Simulation summary

Boltzmann equation in r2SCAN, with As's mass set to 28.1 run on InSiAsO6 (P2/m), temperature: 300, mass of: As, mass: 28.1 finished: coherence fraction κC/(κP + κC) at 300 K from r2SCAN BTE calculations with one element's mass modified = 2.46 %, relative weight of four-phonon processes in the scattering of heat-conducting phonons at 300 K after changing the mass of one atomic species (r2SCAN Boltzmann transport) = 3.2 %, phonon mean free path at 50% cumulative lattice thermal conductivity at 300 K (BTE, r2SCAN, one element's mass changed) = 69.1 nm, lattice thermal conductivity along the a axis at 300 K from the Boltzmann transport equation in r2SCAN with the atomic mass of one element changed = 23.80 W/m·K, b-direction κph at 300 K from the Peierls–Boltzmann equation at the r²SCAN level, with one element assigned a different atomic mass = 20.14 W/m·K, κL along c at 300 K (r2SCAN BTE, mass of one atomic species changed) = 16.70 W/m·K
Boltzmann equation in r2SCAN, with Na's mass set to 108 run on Ba2LiNaB2S6 (P2_1/c), temperature: 300, mass of: Na, mass: 108.0 finished: coherence fraction κC/(κP + κC) at 300 K from r2SCAN BTE calculations with one element's mass modified = 33.85 %, relative weight of four-phonon processes in the scattering of heat-conducting phonons at 300 K after changing the mass of one atomic species (r2SCAN Boltzmann transport) = 20.8 %, phonon mean free path at 50% cumulative lattice thermal conductivity at 300 K (BTE, r2SCAN, one element's mass changed) = 24.7 nm, lattice thermal conductivity along the a axis at 300 K from the Boltzmann transport equation in r2SCAN with the atomic mass of one element changed = 0.49 W/m·K, b-direction κph at 300 K from the Peierls–Boltzmann equation at the r²SCAN level, with one element assigned a different atomic mass = 0.66 W/m·K, κL along c at 300 K (r2SCAN BTE, mass of one atomic species changed) = 0.57 W/m·K
Boltzmann equation in r2SCAN+rVV10, with Mg's mass set to 112.4 run on MgSb2 (I4_122), temperature: 300, mass of: Mg, mass: 112.4 finished: coherence fraction κC/(κP + κC) at 300 K from r2SCAN BTE calculations with one element's mass modified = 3.14 %, relative weight of four-phonon processes in the scattering of heat-conducting phonons at 300 K after changing the mass of one atomic species (r2SCAN Boltzmann transport) = 9.4 %, phonon mean free path at 50% cumulative lattice thermal conductivity at 300 K (BTE, r2SCAN, one element's mass changed) = 46.7 nm, lattice thermal conductivity along the a axis at 300 K from the Boltzmann transport equation in r2SCAN with the atomic mass of one element changed = 1.79 W/m·K, b-direction κph at 300 K from the Peierls–Boltzmann equation at the r²SCAN level, with one element assigned a different atomic mass = 1.79 W/m·K, κL along c at 300 K (r2SCAN BTE, mass of one atomic species changed) = 2.74 W/m·K
Boltzmann equation in r2SCAN+rVV10, with B's mass set to 69.7 run on cristobalite-type BPO4, temperature: 300, mass of: B, mass: 69.7 finished: coherence fraction κC/(κP + κC) at 300 K from r2SCAN BTE calculations with one element's mass modified = 0.27 %, relative weight of four-phonon processes in the scattering of heat-conducting phonons at 300 K after changing the mass of one atomic species (r2SCAN Boltzmann transport) = 7.1 %, phonon mean free path at 50% cumulative lattice thermal conductivity at 300 K (BTE, r2SCAN, one element's mass changed) = 72.7 nm, lattice thermal conductivity along the a axis at 300 K from the Boltzmann transport equation in r2SCAN with the atomic mass of one element changed = 52.41 W/m·K, b-direction κph at 300 K from the Peierls–Boltzmann equation at the r²SCAN level, with one element assigned a different atomic mass = 52.41 W/m·K, κL along c at 300 K (r2SCAN BTE, mass of one atomic species changed) = 41.50 W/m·K
Boltzmann equation in r2SCAN, with Al's mass set to 69.7 run on AlGaO3 (P6_3/mmc), temperature: 300, grain: 20, mass of: Al, mass: 69.7 finished: coherence fraction κC/(κP + κC) at 300 K from r2SCAN BTE calculations with one element's mass modified = 3.28 %, relative weight of four-phonon processes in the scattering of heat-conducting phonons at 300 K after changing the mass of one atomic species (r2SCAN Boltzmann transport) = 3.6 %, phonon mean free path at 50% cumulative lattice thermal conductivity at 300 K (BTE, r2SCAN, one element's mass changed) = 22.2 nm, lattice thermal conductivity along the a axis at 300 K from the Boltzmann transport equation in r2SCAN with the atomic mass of one element changed = 13.40 W/m·K, b-direction κph at 300 K from the Peierls–Boltzmann equation at the r²SCAN level, with one element assigned a different atomic mass = 13.40 W/m·K, κL along c at 300 K (r2SCAN BTE, mass of one atomic species changed) = 12.16 W/m·K
Boltzmann equation in r2SCAN, with Rh's mass set to 27 run on RhTaO4 (I41md), temperature: 300, mass of: Rh, mass: 27.0 finished: coherence fraction κC/(κP + κC) at 300 K from r2SCAN BTE calculations with one element's mass modified = 2.58 %, relative weight of four-phonon processes in the scattering of heat-conducting phonons at 300 K after changing the mass of one atomic species (r2SCAN Boltzmann transport) = 5.2 %, phonon mean free path at 50% cumulative lattice thermal conductivity at 300 K (BTE, r2SCAN, one element's mass changed) = 122.9 nm, lattice thermal conductivity along the a axis at 300 K from the Boltzmann transport equation in r2SCAN with the atomic mass of one element changed = 14.89 W/m·K, b-direction κph at 300 K from the Peierls–Boltzmann equation at the r²SCAN level, with one element assigned a different atomic mass = 14.89 W/m·K, κL along c at 300 K (r2SCAN BTE, mass of one atomic species changed) = 15.01 W/m·K
Boltzmann equation in r2SCAN, with Sn's mass set to 28 run on kesterite SnZnAg2Te4, temperature: 300, mass of: Sn, mass: 28.0 finished: coherence fraction κC/(κP + κC) at 300 K from r2SCAN BTE calculations with one element's mass modified = 5.21 %, relative weight of four-phonon processes in the scattering of heat-conducting phonons at 300 K after changing the mass of one atomic species (r2SCAN Boltzmann transport) = 25.7 %, phonon mean free path at 50% cumulative lattice thermal conductivity at 300 K (BTE, r2SCAN, one element's mass changed) = 92.7 nm, lattice thermal conductivity along the a axis at 300 K from the Boltzmann transport equation in r2SCAN with the atomic mass of one element changed = 1.53 W/m·K, b-direction κph at 300 K from the Peierls–Boltzmann equation at the r²SCAN level, with one element assigned a different atomic mass = 1.53 W/m·K, κL along c at 300 K (r2SCAN BTE, mass of one atomic species changed) = 1.64 W/m·K
Boltzmann equation in r2SCAN, with Au's mass set to 63.5 run on AuScO2 (R-3m), temperature: 300, mass of: Au, mass: 63.5 finished: coherence fraction κC/(κP + κC) at 300 K from r2SCAN BTE calculations with one element's mass modified = 0.71 %, relative weight of four-phonon processes in the scattering of heat-conducting phonons at 300 K after changing the mass of one atomic species (r2SCAN Boltzmann transport) = 19.1 %, phonon mean free path at 50% cumulative lattice thermal conductivity at 300 K (BTE, r2SCAN, one element's mass changed) = 84.1 nm, lattice thermal conductivity along the a axis at 300 K from the Boltzmann transport equation in r2SCAN with the atomic mass of one element changed = 16.37 W/m·K, b-direction κph at 300 K from the Peierls–Boltzmann equation at the r²SCAN level, with one element assigned a different atomic mass = 16.37 W/m·K, κL along c at 300 K (r2SCAN BTE, mass of one atomic species changed) = 29.65 W/m·K
Boltzmann equation in r2SCAN+rVV10, with Al's mass set to 50 run on zinc-blende AlSb, temperature: 300, mass of: Al, mass: 50.0 finished: coherence fraction κC/(κP + κC) at 300 K from r2SCAN BTE calculations with one element's mass modified = 0.53 %, relative weight of four-phonon processes in the scattering of heat-conducting phonons at 300 K after changing the mass of one atomic species (r2SCAN Boltzmann transport) = 26.8 %, phonon mean free path at 50% cumulative lattice thermal conductivity at 300 K (BTE, r2SCAN, one element's mass changed) = 1077 nm, lattice thermal conductivity along the a axis at 300 K from the Boltzmann transport equation in r2SCAN with the atomic mass of one element changed = 59.68 W/m·K, b-direction κph at 300 K from the Peierls–Boltzmann equation at the r²SCAN level, with one element assigned a different atomic mass = 59.68 W/m·K, κL along c at 300 K (r2SCAN BTE, mass of one atomic species changed) = 59.68 W/m·K
Boltzmann equation in r2SCAN+rVV10, with S's mass set to 9 run on ordered ZnSe0.5S0.5 (R3m), temperature: 300, mass of: S, mass: 9.0 finished: coherence fraction κC/(κP + κC) at 300 K from r2SCAN BTE calculations with one element's mass modified = 0.51 %, relative weight of four-phonon processes in the scattering of heat-conducting phonons at 300 K after changing the mass of one atomic species (r2SCAN Boltzmann transport) = 13.7 %, phonon mean free path at 50% cumulative lattice thermal conductivity at 300 K (BTE, r2SCAN, one element's mass changed) = 275.9 nm, lattice thermal conductivity along the a axis at 300 K from the Boltzmann transport equation in r2SCAN with the atomic mass of one element changed = 19.65 W/m·K, b-direction κph at 300 K from the Peierls–Boltzmann equation at the r²SCAN level, with one element assigned a different atomic mass = 19.65 W/m·K, κL along c at 300 K (r2SCAN BTE, mass of one atomic species changed) = 17.41 W/m·K
Boltzmann equation in r2SCAN, with Sc's mass set to 115 run on ScInN2 (P-6m2), temperature: 300, mass of: Sc, mass: 115.0 finished: coherence fraction κC/(κP + κC) at 300 K from r2SCAN BTE calculations with one element's mass modified = 0.39 %, relative weight of four-phonon processes in the scattering of heat-conducting phonons at 300 K after changing the mass of one atomic species (r2SCAN Boltzmann transport) = 9.7 %, phonon mean free path at 50% cumulative lattice thermal conductivity at 300 K (BTE, r2SCAN, one element's mass changed) = 112.7 nm, lattice thermal conductivity along the a axis at 300 K from the Boltzmann transport equation in r2SCAN with the atomic mass of one element changed = 27.51 W/m·K, b-direction κph at 300 K from the Peierls–Boltzmann equation at the r²SCAN level, with one element assigned a different atomic mass = 27.51 W/m·K, κL along c at 300 K (r2SCAN BTE, mass of one atomic species changed) = 39.04 W/m·K
Boltzmann equation in r2SCAN, with Br's mass set to 35.5 run on MgNaBr3 (Pnma), temperature: 300, mass of: Br, mass: 35.5 finished: coherence fraction κC/(κP + κC) at 300 K from r2SCAN BTE calculations with one element's mass modified = 42.00 %, relative weight of four-phonon processes in the scattering of heat-conducting phonons at 300 K after changing the mass of one atomic species (r2SCAN Boltzmann transport) = 20.0 %, phonon mean free path at 50% cumulative lattice thermal conductivity at 300 K (BTE, r2SCAN, one element's mass changed) = 6.0 nm, lattice thermal conductivity along the a axis at 300 K from the Boltzmann transport equation in r2SCAN with the atomic mass of one element changed = 1.03 W/m·K, b-direction κph at 300 K from the Peierls–Boltzmann equation at the r²SCAN level, with one element assigned a different atomic mass = 1.04 W/m·K, κL along c at 300 K (r2SCAN BTE, mass of one atomic species changed) = 0.90 W/m·K